Within r2SCAN+rVV10, orthorhombic barium beryllium chloride BaBeCl4 [Pnna, No. 52] is found to have an electron density-of-states effective mass of 1.5 mₑ, an effective density of states for electrons at room temperature of 4.7e+19 cm⁻³, a spacing of the two lowest CBs of 0.29 eV, an effective mass (holes) of 3.1 mₑ, a density of states effective mass of holes of 3.4 mₑ and a VB effective density of states at room temperature of 1.6e+20 cm⁻³. monoclinic lithium iron fluoride LiFeF5 [C2/c, No. 15] was studied in r2SCAN+U, where its electron density-of-states effective mass equals 7.8 mₑ, its effective density of states for electrons at room temperature equals 5.5e+20 cm⁻³, its energy separation to the next conduction band of the same spin equals 0.00 eV, its effective mass (holes) equals 4.4 mₑ, its density of states effective mass of holes equals 11 mₑ and its VB effective density of states at room temperature equals 9.6e+20 cm⁻³. Within r²SCAN, triclinic sodium copper hydride NaCuH3 [P-1, No. 2] is found to have an electron density-of-states effective mass of 0.96 mₑ, an effective density of states for electrons at room temperature of 2.4e+19 cm⁻³, a spacing of the two lowest CBs of 0.21 eV, an effective mass (holes) of 1.1 mₑ, a density of states effective mass of holes of 2.2 mₑ and a VB effective density of states at room temperature of 8e+19 cm⁻³. CeAgNSe [P4/nmm] was studied in r²SCAN, where its electron density-of-states effective mass equals 16 mₑ, its effective density of states for electrons at room temperature equals 1.6e+21 cm⁻³, its spacing of the two lowest CBs equals 0.00 eV, its effective mass (holes) equals 0.54 mₑ, its density of states effective mass of holes equals 1.0 mₑ and its VB effective density of states at room temperature equals 2.5e+19 cm⁻³. NaAcOCl2 [P4/nmm] was studied in r²SCAN, where its electron density-of-states effective mass equals 1.3 mₑ, its effective density of states for electrons at room temperature equals 3.7e+19 cm⁻³, its spacing of the two lowest CBs equals 0.23 eV, its effective mass (holes) equals 2.2 mₑ, its density of states effective mass of holes equals 8.1 mₑ and its VB effective density of states at room temperature equals 5.7e+20 cm⁻³. Within r2SCAN+U, pyrochlore Ce2Ti2O7 is found to have an electron density-of-states effective mass of 1.6 mₑ, an effective density of states for electrons at room temperature of 5.1e+19 cm⁻³, an energy separation to the next conduction band of the same spin of 0.00 eV, a ΔE from CBM to opposite-spin CBM of 0.01 eV, an effective mass (holes) of 44 mₑ and a density of states effective mass of holes of 14 mₑ. triclinic lithium molybdenum chloride LiMo6Cl13 [P-1, No. 2] was studied in r2SCAN+U, where its electron density-of-states effective mass equals 22 mₑ, its effective density of states for electrons at room temperature equals 2.6e+21 cm⁻³, its spacing of the two lowest CBs equals 0.02 eV, its effective mass (holes) equals 24 mₑ, its density of states effective mass of holes equals 14 mₑ and its VB effective density of states at room temperature equals 1.4e+21 cm⁻³. monoclinic RbVO2(SeO4)·3H2O [P21, No. 4] was studied in r²SCAN, where its electron density-of-states effective mass equals 7.4 mₑ, its effective density of states for electrons at room temperature equals 5.1e+20 cm⁻³, its spacing of the two lowest CBs equals 0.00 eV, its effective mass (holes) equals 45 mₑ, its density of states effective mass of holes equals 20 mₑ and its VB effective density of states at room temperature equals 2.3e+21 cm⁻³. C9H6FNO3S [P-1] was studied in r2SCAN+rVV10, where its electron density-of-states effective mass equals 4.2 mₑ, its effective density of states for electrons at room temperature equals 2.2e+20 cm⁻³, its spacing of the two lowest CBs equals 0.16 eV, its effective mass (holes) equals 5.8 mₑ, its density of states effective mass of holes equals 5.1 mₑ and its VB effective density of states at room temperature equals 2.9e+20 cm⁻³. SrCoSbO5 [C2/c] was studied in r2SCAN+U, where its electron density-of-states effective mass equals 8.2 mₑ, its effective density of states for electrons at room temperature equals 5.9e+20 cm⁻³, its energy separation to the next conduction band of the same spin equals 0.00 eV, its effective mass (holes) equals 2.7 mₑ, its density of states effective mass of holes equals 3.0 mₑ and its VB effective density of states at room temperature equals 1.3e+20 cm⁻³. Within r²SCAN, Ce2O2(CN2) [P63/mmc] is found to have an electron density-of-states effective mass of 9.5 mₑ, an effective density of states for electrons at room temperature of 7.3e+20 cm⁻³, an energy separation to the next conduction band of the same spin of 0.00 eV, a density of states effective mass of holes of 38 mₑ, a VB effective density of states at room temperature of 5.9e+21 cm⁻³ and a spacing between the uppermost valence band and the next one of like spin of 0.00 eV. CsNa2Bi [P-3m1] was studied in r2SCAN+rVV10, where its electron density-of-states effective mass equals 0.11 mₑ, its effective density of states for electrons at room temperature equals 9.2e+17 cm⁻³, its spacing of the two lowest CBs equals 1.72 eV, its effective mass (holes) equals 1.5 mₑ, its density of states effective mass of holes equals 2.9 mₑ and its VB effective density of states at room temperature equals 1.3e+20 cm⁻³.